First-principles data

## the Σ31 (651)[-111] symmetric tilt grain boundary in rock-salt TiN
LAK + Landauer transport results
remark: the same calculation in r2SCAN missed its lab check on pure metals' clean boundaries
ASR (area-specific resistance): 0.682 fΩ m²
⟨R⟩, average electron reflection probability: 46.4 %
G/A (Landauer): 0.6804 ×10¹⁵ S/m²

## an isolated pair of neutral In atoms, lowest electronic state found, relative to the separate atoms
scalar-relativistic ωB97M-V results
remark: not checked against measurements
interatomic potential at 0.35 Å: 9062.7 eV
interatomic potential at 0.4 Å: 6278.1 eV
interatomic potential at 0.45 Å: 4555.6 eV
interatomic potential at 0.5 Å: 3397.9 eV
interatomic potential at 0.6 Å: 1935.5 eV
interatomic potential at 0.7 Å: 1116.2 eV

## monoclinic TaS3 (P21/m), r2SCAN structure, axes b < a < c
PBEsol + Boltzmann transport with a constant mean free path results
remark: the same calculation in r2SCAN missed its lab check; without dispersion, so weakly bound layers or chains may lie too far apart; so anisotropic that a polycrystal's value can lie far from the mean; numerically unsure, as it hardly conducts in one direction
effective carrier density derived from the magnitude of the averaged Hall coefficient at 295 K: 0.0900 ×10²² cm⁻³

## dissociation of adsorbed CH₃C(O)NCH₂ into adsorbed CH₃C(O)NCH and H on Ni(111)
r²SCAN+rVV10//rev-vdW-DF2 results
remark: not checked against measurements
reaction energy at infinite separation of the adsorbed species: 0.10 eV

## [AlMe2Cl]2 adsorbed on hydroxylated α-Al2O3(0001), with 15.3 bridging OH per nm², coverage 0.73 per nm², intact
ωB97M-V//r²SCAN+rVV10 results
remark: not checked against measurements; partly dissociated, with a bond stretched by over 18%
adsorbate binding energy E_b (more negative = stronger binding): -1.67 eV

## intralayer interstitial Ti in free-standing monolayer MoTe₂ (2H phase)
dielectric-dependent range-separated hybrid r²SCAN results
most stable charge state for E_F at midgap: 0.00 e
upper limit of the stable charge-state range: 1 e
smallest stable q (signed): -1 e

## otherwise clean Si₀.₅Ge₀.₅(001)-2×1 with its in-plane lattice constant fixed to that of Si (strain −2.0%), reaction GeH2* → GeH* + H* (decomposition of an adsorbed fragment; the group's H moves to a surface Ge atom that is bonded to its site) bridging neighbouring atoms of two dimers in one row (Si and Si), 2.36 nm² cell
r²SCAN+rVV10 results
remark: a state with two lone dangling bonds may have a lower, spin-polarized form; one random arrangement of the alloy; other bonds change too
ΔE_ZPE of the reaction: -0.03 eV

## monoclinic HfO2 (P21/c), Se on O's site, on the O site with 3 Hf neighbours at a mean 2.08 Å, net spin 1 μB at charge +1 and 0 μB at charge 0
HISS results
remark: it has rearranged away from the named sites; one charge is never the lowest (negative U); the host also self-traps holes; such values missed their lab check
emission FWHM at 0 K for hole capture in charge state 0: 0.47 eV